DFT results

Zn3Se2Te (P3m1) by r2SCAN → length of lattice vector a 4.117 Å, length of lattice vector c 10.07 Å, volumetric mass density 5.410 g cm⁻³, average nearest-neighbour interatomic distance 2.481 Å
monoclinic NaTe (C2/m) by vdW-DF-cx → atomic volume 30.8 Å^3/atom
Ca3CoC4 (C2/m), +1% biaxial strain in the (100) plane, other dimensions held by r2SCAN → min. optical phonon freq. at Γ (imag. as negative) 73.81 cm^-1
Sr2AgMg (P4/mmm), on the lattice of Sr2AgZn by PBEsol → density of states within about 0.2 eV of the Fermi energy 0.908 states/eV per atom, isotropically averaged Drude plasma energy 5.022 eV, unscreened plasma energy in the basal plane 5.073 eV, ħω_p,c 4.919 eV, direction-averaged ρλ 11.51 10⁻¹⁶ Ω m², basal-plane ρλ 11.30 10⁻¹⁶ Ω m²
tetragonal InHfIr₂ (I4/mmm) by r2SCAN → volumetric mass density 16.70 g cm⁻³, average nearest-neighbour interatomic distance 2.816 Å, mean In–neighbor distance (8 nearest neighbors) 2.816 Å
AlTe (R-3m) by HSE06+D3(BJ) (remark: without LO-TO splitting) → top zone-centre optical mode 461 cm^-1
triclinic H₂InBr₅ (P1) by HSE06+D3(BJ) (remark: without LO-TO splitting) → top zone-centre optical mode 2430 cm^-1
tetragonal CuAuZnGeTe₄ (I4̄) by PBEsol → min. optical phonon freq. at Γ (imag. as negative) 36.28 cm^-1